Computed values

formula & space group & functional & density [g/cm^3] \\
\hline
BaYGe$_{2}$ (barium yttrium germanide) & No. 14 & r2SCAN meta-GGA & 5.46 \\